Simulation summary

r²SCAN predicts that MoCr8 (space group I4/mmm) has a modulus of rigidity of 117 GPa, a Young's modulus E of 264 GPa, a Poisson ratio (ν) of 0.12, a density of 7.13 g cm⁻³, an incompressibility K of 117 GPa and an elastic anisotropy index Aᵁ of 0.19.
r²SCAN gives SrCaCoN<sub>2</sub> (space group C2/m) a modulus of rigidity of 25.9 GPa, a Young's modulus E of 66.6 GPa, a Poisson ratio (ν) of 0.29, a density of 4.17 g cm⁻³, an incompressibility K of 35.2 GPa and an elastic anisotropy index Aᵁ of 5.7.
r²SCAN predicts that Sc3MgRu2 (space group P4/mmm) has a modulus of rigidity of 43.4 GPa, a Young's modulus E of 111 GPa, a Poisson ratio (ν) of 0.28, a density of 5.29 g cm⁻³, an incompressibility K of 80.7 GPa and an elastic anisotropy index Aᵁ of 0.51.
r²SCAN gives Sr<sub>4</sub>Ir<sub>3</sub>C<sub>5</sub> (space group C2/m) a modulus of rigidity of 30.1 GPa, a Young's modulus E of 80.5 GPa, a Poisson ratio (ν) of 0.34, a density of 7.15 g cm⁻³, an incompressibility K of 81.9 GPa and an elastic anisotropy index Aᵁ of 3.5.
r²SCAN+rVV10 predicts that Sr2CaPt (space group Cmcm) has a modulus of rigidity of 13.3 GPa, a Young's modulus E of 33.7 GPa, a Poisson ratio (ν) of 0.27, a density of 4.85 g cm⁻³, an incompressibility K of 23.4 GPa and an elastic anisotropy index Aᵁ of 0.37.
r²SCAN predicts that Y<sub>6</sub>GeP<sub>2</sub>Se<sub>3</sub> (space group C2/m) has a modulus of rigidity of 54.6 GPa, a Young's modulus E of 134 GPa, a Poisson ratio (ν) of 0.23, a density of 5.23 g cm⁻³, an incompressibility K of 81.2 GPa and an elastic anisotropy index Aᵁ of 0.57.
r²SCAN predicts that Y<sub>4</sub>Pt<sub>5</sub>Zn (space group C2/m) has a modulus of rigidity of 37.4 GPa, a Young's modulus E of 102 GPa, a Poisson ratio (ν) of 0.36, a density of 11.4 g cm⁻³, an incompressibility K of 119 GPa and an elastic anisotropy index Aᵁ of 0.50.
r²SCAN+rVV10 predicts that ZrTe<sub>2</sub>S (space group P2<sub>1</sub>/m) has a modulus of rigidity of 15.6 GPa, a Young's modulus E of 39.0 GPa, a Poisson ratio (ν) of 0.25, a density of 5.72 g cm⁻³, an incompressibility K of 24.6 GPa and an elastic anisotropy index Aᵁ of 1.4.
r²SCAN predicts that Ni<sub>4</sub>RhAl<sub>5</sub> (space group P4/mmm) has a modulus of rigidity of 89.1 GPa, a Young's modulus E of 230 GPa, a Poisson ratio (ν) of 0.29, a density of 6.51 g cm⁻³, an incompressibility K of 184 GPa and an elastic anisotropy index Aᵁ of 1.3.
r²SCAN+U gives Rb<sub>2</sub>NaMnO<sub>4</sub> (space group P2<sub>1</sub>/m) a modulus of rigidity of 15.7 GPa, a Young's modulus E of 41.0 GPa, a Poisson ratio (ν) of 0.30, a density of 3.75 g cm⁻³, an incompressibility K of 33.7 GPa and an elastic anisotropy index Aᵁ of 2.5.
r²SCAN+U predicts that SrCaCoF<sub>7</sub> (space group Pnma) has a modulus of rigidity of 26.9 GPa, a Young's modulus E of 71.3 GPa, a Poisson ratio (ν) of 0.33, a density of 3.73 g cm⁻³, an incompressibility K of 67.4 GPa and an elastic anisotropy index Aᵁ of 1.6.
r²SCAN predicts that In2(TeO3)3 (space group Pnma) has a modulus of rigidity of 33.0 GPa, a Young's modulus E of 84.2 GPa, a Poisson ratio (ν) of 0.28, a density of 6.13 g cm⁻³, an incompressibility K of 61.6 GPa and an elastic anisotropy index Aᵁ of 0.52.
r²SCAN gives Pd<sub>5</sub>In<sub>3</sub> (space group Pbam) a modulus of rigidity of 35.4 GPa, a Young's modulus E of 98.1 GPa, a Poisson ratio (ν) of 0.39, a density of 10.9 g cm⁻³, an incompressibility K of 144 GPa and an elastic anisotropy index Aᵁ of 0.82.
r²SCAN gives MgHfCu<sub>2</sub> (space group Fm-3m) a modulus of rigidity of 58.8 GPa, a Young's modulus E of 151 GPa, a Poisson ratio (ν) of 0.28, a density of 8.76 g cm⁻³, an incompressibility K of 116 GPa and an elastic anisotropy index Aᵁ of 0.67.
r²SCAN predicts that TiFe<sub>3</sub>Si<sub>2</sub> (space group P-3m1) has a modulus of rigidity of 169 GPa, a Young's modulus E of 416 GPa, a Poisson ratio (ν) of 0.23, a density of 6.91 g cm⁻³, an incompressibility K of 258 GPa and an elastic anisotropy index Aᵁ of 0.02.
r²SCAN predicts that tetragonal Ir6 Sc1 Ta1 (space group P4/mmm, No. 123) has a modulus of rigidity of 172 GPa, a Young's modulus E of 434 GPa, a Poisson ratio (ν) of 0.26, a density of 19.2 g cm⁻³, an incompressibility K of 301 GPa and an elastic anisotropy index Aᵁ of 0.57.